When Nb$_2$B$_3$(010) on a hexagonal CdS(10-10) substrate is calculated with r2SCAN+rVV10 (remark: this method failed a lab check: work of separation), the ideal work of separation (W$_{sep}$) is 1.76 J m-2.

When NaCl(100) on a Ba$_5$Sb$_4$(100) substrate is calculated with r2SCAN+rVV10, the ideal work of separation (W$_{sep}$) is 0.356 J m-2, the d$_{min}$ (film–substrate) is 3.15 angstrom and the interface dipole is -1.47 eV.

When F-43m BeS(110) on Pnnm OsAs2(010) is calculated with r2SCAN+rVV10, the ideal work of separation (W$_{sep}$) is 0.252 J m-2, the d$_{min}$ (film–substrate) is 2.21 angstrom and the interface dipole is 0.0830 eV.

We ran r2SCAN+rVV10 on Pm-3m KMgH3(110) on P-4m2 InGaAs2(112) [zincblende (110)] and found that its ideal work of separation (W$_{sep}$) is 0.951 J m-2, its d$_{min}$ (film–substrate) is 1.67 angstrom and its interface dipole is -1.38 eV.

When Pt(111) on a La$_2$SiO$_5$(10-1) substrate is calculated with r2SCAN+rVV10 (remark: this method failed a lab check: work of separation), the ideal work of separation (W$_{sep}$) is 1.23 J m-2.

When cubic TaN(100) on an InGaZnO$_4$(11-20) substrate is calculated with r2SCAN+rVV10 (remark: this method failed a lab check: work of separation), the ideal work of separation (W$_{sep}$) is 2.26 J m-2.

When NaCl(110) on a Sr$_2$B$_2$O$_5$(001) substrate is calculated with r2SCAN+rVV10, the ideal work of separation (W$_{sep}$) is 0.842 J m-2, the d$_{min}$ (film–substrate) is 2.21 angstrom and the interface dipole is 0.255 eV.

When Au(111) on a ZrTe(11-20) substrate is calculated with r2SCAN+rVV10, the ideal work of separation (W$_{sep}$) is 1.78 J m-2, the d$_{min}$ (film–substrate) is 2.74 angstrom and the ΔΦ (Au relative to ZrTe) is 1.57 eV.

When Ag(111)/Rb2PtCl6(111), fit 3 is calculated with r2SCAN+rVV10 (remark: this method failed a lab check: work of separation), the ideal work of separation (W$_{sep}$) is 0.640 J m-2.

When orthorhombic BaTiO$_3$(010) on a CaF$_2$(110) substrate is calculated with r2SCAN+rVV10, the ideal work of separation (W$_{sep}$) is 1.14 J m-2, the d$_{min}$ (film–substrate) is 2.24 angstrom and the interface dipole is 1.43 eV.

We ran r2SCAN+rVV10 on BaO$_2$(001) on a hexagonal GaN(11-20) substrate and found that its ideal work of separation (W$_{sep}$) is 1.40 J m-2, its d$_{min}$ (film–substrate) is 2.08 angstrom and its interface dipole is -2.37 eV.

We ran r2SCAN+rVV10 on LaPt$_2$(100) on a Ti$_5$Si$_3$(10-10) substrate and found that its ideal work of separation (W$_{sep}$) is 3.53 J m-2, its d$_{min}$ (film–substrate) is 2.40 angstrom and its ΔΦ (LaPt$_2$ relative to Ti$_5$Si$_3$) is 0.228 eV.

When Ag(110) on a LiC(112) substrate, fit 4 is calculated with r2SCAN+rVV10 (remark: this method failed a lab check: work of separation), the ideal work of separation (W$_{sep}$) is 0.782 J m-2.

When Cu$_3$Ge(001) on a WC(11-20) substrate is calculated with r2SCAN+rVV10, the ideal work of separation (W$_{sep}$) is 3.33 J m-2, the d$_{min}$ (film–substrate) is 1.96 angstrom and the ΔΦ (Cu$_3$Ge relative to WC) is -0.0359 eV.

When Y$_2$BiO$_2$(001) on a Cr$_3$Si(100) substrate is calculated with r2SCAN+rVV10, the ideal work of separation (W$_{sep}$) is 2.52 J m-2, the d$_{min}$ (film–substrate) is 2.65 angstrom and the ΔΦ (Y$_2$BiO$_2$ relative to Cr$_3$Si) is 0.864 eV.

When K$_2$PdCl$_6$(111) on a ZnO(0001)B substrate, fit 2 is calculated with r2SCAN+rVV10, the ideal work of separation (W$_{sep}$) is 0.880 J m-2 and the d$_{min}$ (film–substrate) is 2.41 angstrom.

When In(101) on a Cr$_3$C$_2$(100) substrate, fit 4 is calculated with r2SCAN+rVV10, the ideal work of separation (W$_{sep}$) is 2.53 J m-2, the d$_{min}$ (film–substrate) is 2.59 angstrom and the ΔΦ (In relative to Cr$_3$C$_2$) is -0.109 eV.

When TiAl$_3$(001) on a ScAs(100) substrate, fit 2 is calculated with r2SCAN+rVV10, the ideal work of separation (W$_{sep}$) is 2.13 J m-2, the d$_{min}$ (film–substrate) is 2.51 angstrom and the ΔΦ (TiAl$_3$ relative to ScAs) is -0.0293 eV.

We ran r2SCAN+rVV10 on TmOI(001) on a CuGaSe$_2$(110) substrate and found that its ideal work of separation (W$_{sep}$) is 0.224 J m-2, its d$_{min}$ (film–substrate) is 3.73 angstrom and its interface dipole is -0.129 eV.

We ran r2SCAN+rVV10 on PtCoO$_2$(0001) on a K$_3$P(0001) substrate (remark: this method failed a lab check: work of separation) and found that its ideal work of separation (W$_{sep}$) is 2.21 J m-2.

When Pd(111) on a Ba$_5$Nb$_4$O$_{15}$(0001) substrate is calculated with r2SCAN+rVV10 (remark: this method failed a lab check: work of separation), the ideal work of separation (W$_{sep}$) is 0.764 J m-2.

When Na$_3$As(10-10) on a rhombohedral GeTe(11-20) substrate, fit 2 is calculated with r2SCAN+rVV10, the ideal work of separation (W$_{sep}$) is 0.508 J m-2, the d$_{min}$ (film–substrate) is 2.33 angstrom and the interface dipole is -1.69 eV.

We ran r2SCAN+rVV10 on TaO$_2$(100) on a Ti$_6$Ge$_5$(110) substrate and found that its ideal work of separation (W$_{sep}$) is 2.26 J m-2, its d$_{min}$ (film–substrate) is 1.88 angstrom and its ΔΦ (TaO$_2$ relative to Ti$_6$Ge$_5$) is 0.329 eV.

When LiZn(110) on a TiO$_2$(110) (P4$_2$/mnm) substrate, fit 2 is calculated with r2SCAN+rVV10 (remark: this method failed a lab check: work of separation), the ideal work of separation (W$_{sep}$) is 1.37 J m-2.